With HISS + one-dimensional multiphonon theory with HSE06 coupling, we obtain for interstitial Ti in diamond cubic Si (Fd-3m) (net spin 2 μB at charge +2 and 3 μB at charge +1) (remark: this level is far from its measurements; from an extrapolated curve; depends on where the coupling is taken; such values missed their lab check badly, and real capture can be far faster) a direct multiphonon hole capture cross-section at 300 K, charge state +1 of 4.3e-20 cm². Calculations on In(NMe2)3 adsorbed on amorphous InGaZnO4 with 6.9 OH per nm² (coverage 0.86 × 10¹⁴ cm⁻², molecular state) with r²SCAN+rVV10 (remark: not checked against measurements; one small patch, and a learned potential made the glass; counts from the monomer, though the vapour can be largely dimers; the surface is metastable, as it has a lower form) yield an adsorption energy, defined as E(adsorbate/surface) − E(surface) − E(free adsorbate) of -3.42 eV. Calculations on (1-ethyl-1,4-cyclohexadiene)(ethylbenzene)ruthenium adsorbed on methyl-functionalized amorphous SiO2 (model of SiOCH) with 2.8 Si-CH3/nm² and 1.4 OH/nm² (surface cell area 1.45 nm²) with transition-state theory on r²SCAN+rVV10 (remark: not checked against measurements; one patch of a glass that a learned potential made; the slab may have a lower form) yield an activation energy for molecular desorption from the Arrhenius equation at 250 °C of 0.78 eV, a base-10 logarithm of the Arrhenius A factor for non-dissociative desorption in s⁻¹ at 250 °C of 18.4, a decadic logarithm of the molecular desorption rate constant in s⁻¹ at 150 °C of 9.0, a decadic logarithm of the molecular desorption rate constant in s⁻¹ at 250 °C of 10.8, a decadic logarithm of the molecular desorption rate constant in s⁻¹ at 350 °C of 12.0 and a decadic logarithm of the molecular desorption rate constant in s⁻¹ at 450 °C of 12.9. With r²SCAN+rVV10//rev-vdW-DF2, we obtain for the elementary step MoO(OH)* + H* → MoO* + H2O* on Mo(110) (remark: the same calculation in rev-vdW-DF2 missed its lab check; the saddle is only one stage's, and another may be higher; DFT didn't follow the whole path) an E_a relative to separately adsorbed reactants of 1.96 eV. Calculations on F on O's site in amorphous In-Ga-Zn oxide (In:Ga:Zn = 1:1:4) (at an O site originally bonded to Ga at 1.85 Å, Ga at 1.85 Å, Zn at 1.92 Å, Fermi level at the conduction band minimum, against ½F2 and ½O2) with DFT (r2SCAN) (remark: a learned potential made the glass; not checked against measurements; one site in one model; the ion has left its site, so it's more like an interstitial near a neutral vacancy; includes a lasting rearrangement of the glass) yield a defect formation energy E^f[X^q] for q = -1 of 0.90 eV. Calculations on a pair of neutral V and Mn atoms in vacuum (lowest-lying state found, measured from the free-atom dissociation limit) with scalar-relativistic MP2 (remark: not checked against measurements; less sure, as one determinant describes the pair poorly; far from CCSD(T), as second order isn't enough) yield an energy relative to the separated atoms at R = 1.2 Å of 2.314 eV, an energy relative to the separated atoms at R = 1.3 Å of -6.599 eV, an energy relative to the separated atoms at R = 1.4 Å of -8.631 eV, an energy relative to the separated atoms at R = 1.5 Å of 1.889 eV and an energy relative to the separated atoms at R = 1.6 Å of 1.508 eV. With B3LYP-D4/C-PCM with no outer waters, we obtain for [Si(H2SiO4)(H3SiO4)(OH)2]⁻(aq) (tetrahedral, singlet, ligand bound by 2 O, protonated at O ×5; ligand, in any protonation state: silicate) a harmonic wavenumber of the highest-frequency mode of 3820 cm^-1. Calculations on wurtzite ZnO doped with Y (8.33% of cation sites), charge-compensated by cation vacancies (4.17% of cation sites) (zero stress, one Zn42Y4O48 special quasirandom structure (SQS)) with r²SCAN+rVV10 (remark: not checked against measurements; the cell is held, and may deform if free) yield a static dielectric constant perpendicular to c at fixed strain of 13.00 and an ε_33^S (static) of 12.28. Calculations on an isolated pair of neutral K and La atoms (lowest electronic state found, relative to the separate atoms) with scalar-relativistic CCSD(T) (remark: not checked against measurements) yield an energy relative to the separated atoms at R = 0.45 Å of 2440.9 eV, an energy relative to the separated atoms at R = 0.5 Å of 1818.8 eV, an energy relative to the separated atoms at R = 0.6 Å of 1028.6 eV, an energy relative to the separated atoms at R = 0.7 Å of 618.6 eV, an energy relative to the separated atoms at R = 0.8 Å of 398.9 eV and an energy relative to the separated atoms at R = 0.9 Å of 269.7 eV. Calculations on gaseous MgHEt (name: ethylhydridomagnesium) with PBE0-D3(BJ)//ωB97X-D3(BJ) (remark: not checked against measurements; the ion is at best metastable) yield an AEA of 0.22 eV and a VDE (anion) of 0.63 eV. Calculations on the Σ61 (954)[-111] symmetric tilt grain boundary in fcc Ir with LAK + Landauer transport (remark: the same calculation in r2SCAN missed its lab check) yield a RA product of 0.628 fΩ m², a mean electron reflectance of 55.2 % and a Landauer conductance divided by cross-sectional area of 0.8797 ×10¹⁵ S/m². Calculations on gaseous Fe(C6H6)⁻ (quartet, anion of: (benzene)iron) with ωB97M-V//ωB97X-D3(BJ) (remark: the doublet is spin-contaminated, so the true gap may differ much; a ground state's spin is unsure; spin-contaminated) yield a ΔE_el(quartet → doublet) of 0.14 eV. With RPBE ΔSCF on r²SCAN+rVV10 geometries, we obtain for a surface Si atom (bonded to 2 Si and 4 Ti, and to Si of the adsorbate; 0.1 Å below the adsorbate-free surface's top heavy atom) beside intact adsorbed SiF4 on clean C54-TiSi2(001) slab (adsorbate coverage of 0.64 per nm²) (remark: its lab check passed, but had no case like this; the thin slab distorts; the surface is metastable, as it has a lower form; a bond of the surface opens) a Si 2p3/2 BE (vs. E_F, one-point calibration to experiment) of 99.21 eV and a XPS chemical shift of Si 2p3/2 from the substrate component of 0.13 eV. With HSE06 on r²SCAN+rVV10 geometries, we obtain for a free-standing (110) slab of tetragonal (P42/nmc) ZrO2 with 6 cation layers (hkl in the 3.6 × 3.6 × 5.2 Å cell setting, 1 H2O/26 Å² adsorbed on each face) (remark: not checked against measurements) a bulk energy difference ΔE, parent phase minus monoclinic (P21/c) phase of 95.3 meV per cation. Calculations on the aqueous cleavage of the Si-O bond of Si(CH2CH2CF3)(OH)2-OSiH3 (a cluster model of a low-k film or a silane's monolayer) by F⁻ (3 further explicit waters, etchant at 1 mol/L, associative path) with r²SCAN-D4/SMD//B3LYP-D4 (remark: this method missed its lab check; the change with temperature is unreliable) yield a lg(k/s⁻¹) per bond from Eyring theory at 80 °C and c(etchant) = 1 mol/L of 2.4. Calculations on gaseous TiCp2I2 with PBE0-D3(BJ) yield a dipole moment of 5.72 D, a highest occupied molecular orbital eigenvalue, ε_HOMO of -6.36 eV, a computed HOMO–LUMO gap of 3.58 eV, a zero point energy of 454.4 kJ mol⁻¹, a standard molar entropy at 298 K of 485 J/(mol K) and a harmonic wavenumber of the strongest infrared band of 847 cm^-1. Calculations on the first transition state in the aqueous cleavage of the In-O bond of In(OH)2(H2O)-OZn(OH)(H2O)2 (a cluster model of an oxide of In, Ga, Zn or Sn, such as IGZO or ITO) by H3PO4 (3 further explicit waters, etchant at 1 mol/L, a path on which the metal first binds the new group; at this point: In-O forms) with ωB97M-V/SMD//B3LYP-D4 yield a bond order (Wiberg) of the In–O linkage to the departing fragment of 0.47, an intrinsic atomic orbital (IAO) charge on the In center of 1.59 e, a q_IAO(leaving O) of -1.03 e and an In-O Wiberg bond order (forming bond) of 0.12. Calculations on the gas-phase reaction HfCp2Cl2 + H2O → HfCpCl2(OH) + CpH with CCSD(T)//PBE0-D3(BJ) (remark: not checked against measurements; the barrier from the reactants' complex may be much higher) yield an enthalpy of activation, ΔH‡, at T = 298 K for a single step, with separated reactants as the zero of enthalpy of 87.4 kJ mol⁻¹. With HSE06 on r²SCAN geometries, we obtain for an O atom (bonded to 1 In and 3 Zn; 3.44 Å from the defect) at an O vacancy holding one H (charge +1; as H on metal; the missing O was bonded to 1 In and 3 Zn; nearest metals Zn at 1.9 Å, Zn at 2.0 Å, In at 2.3 Å, Zn at 2.4 Å and Zn at 3.1 Å) in amorphous ternary oxide containing indium and zinc in a mole ratio of 1 to 3 (remark: such values missed their lab check; a learned potential made the glass) a ¹⁷O NMR quadrupolar coupling parameter C_Q of 1.58 MHz. Calculations on a surface Rh atom (bonded to 9 Rh, and to Cl of the adsorbate; level with the adsorbate-free surface's top heavy atom; one of 6 alike) beside intact adsorbed TiCl4 on bare Rh(111) slab (adsorbate coverage of 1.01 per nm²) with r²SCAN on r²SCAN+rVV10 geometries yield a Q_Bader of Rh (ground state) of 0.06 e, an atoms-in-molecules (AIM) charge on Rh with the core vacancy present and its charge counted of -0.06 e and a full span of initial-state Rh 3d5/2 XPS shifts within the set of like atoms (highest − lowest) of 0.13 eV. Calculations on gaseous InCl3(NCMe)⁺ (doublet, cation of: (acetonitrile)trichloroindium) with ωB97X-D3(BJ) yield a widest Cl–In–N angle of 110 °. With rev-vdW-DF2, we obtain for the band of the O-C stretch of CH3 bonded to O (the lower in wavenumber of 2 such; 2 modes per cell) at the reacting site after the step O-H* + Hf(OMe)4 → O-Hf(OMe)3* + MeOH on hydroxylated monoclinic HfO2(-111), with 2.3 terminal OH and 2.3 bridging OH per nm² (1.3 nm² cell) (remark: such values missed their lab check in r2SCAN+rVV10; the product may have lower forms) an ω_harm (intensity-weighted mean) of 1016 cm^-1. With DFT (r2SCAN), we obtain for Hf2Si (CuAl2-type) (101) plane, Hf-terminated, no roughness or adsorbates (surface termination: first layer 0.38 Å above second layer ((Si)), primitive in-plane cell) a Δd_12 of -56.6 %. With DFT (r2SCAN), we obtain for interstitial H in amorphous In-Ga-Zn-O with an In:Ga:Zn atomic ratio of 2:1:1 (charge state -1, H bonded to In (1.84 Å) and Ga (1.89 Å), closest O 2.35 Å away from H) (remark: a learned potential made the glass; this method's wavenumbers just missed their lab check) a highest-frequency H vibrational mode (harmonic) of 1466 cm^-1 and a QTAIM charge of H of -0.45 e.